Si(100)-(2×1) with the dangling bond of every dimer atom saturated by one Cl, N atom (in C8H24N4Zr; bonded to 2 C and Zr, and to Si of the surface) of reacted Zr(NMe2)4 (split into C6H18ClN3Zr (with Cl from the slab, with no bond to the surface) and C2H6N (on Si)), coverage 0.85 per nm² by HSE06 ΔSCF on r2SCAN+rVV10 geometries (remark: not checked against measurements; other products may be lower) → ΔE_b(N 1s) vs. gas-phase Zr[N(CH3)2]4 (N bonded to 2 C and Zr) 1.24 eV